[RPBE on r2SCAN geometries] Ti (space group P63/mmc), Pd migration by the interstitial mechanism (remark: the same calculation in r2SCAN missed its lab check; a lower path may be missing): energy of the highest transition state relative to the substitutional impurity = 2.49 eV